a-InGaZnO4 at a low density of 5.53 g/cm³, O atom (bonded to 3 In; 2.94 Å from the defect) at an O vacancy holding two H (charge 0; as two H on metals; the missing O was bonded to 3 In and 1 Ga; nearest metals Ga at 1.9 Å, In at 2.3 Å, In at 2.4 Å, In at 2.8 Å and In at 3.6 Å) by HSE06 on r2SCAN geometries (remark: such values missed their lab check; a learned potential made the glass; includes a lasting rearrangement of the glass) → quadrupole coupling C_Q of ¹⁷O 5.81 MHz